First-principles data

r2SCAN-D4 run on AlAsO₄ molecular sieve with the ATO structure at 4 bar and 330 K, pure Xe finished: log10 of the Henry constant in mmol/(g bar) = 0.303